First-principles data

zirconium carbide (ZrC) (Fm-3m), vacancy-mediated migration of Cu, substituting for Zr, as a complex with a vacant Zr site; optB86b-vdW on r²SCAN geometries (remark: the same calculation in r2SCAN missed its lab check; a lower path may be missing); E_a for diffusion at constant c_v 0.93 eV
ZrCp(NMe2)3 adsorbed on Si(110), with one H on each top Si atom, molecular adsorption, coverage 0.80 nm⁻²; HSE06-D3//r²SCAN+rVV10 (remark: not checked against measurements); adsorption energy (negative if bound) -0.72 eV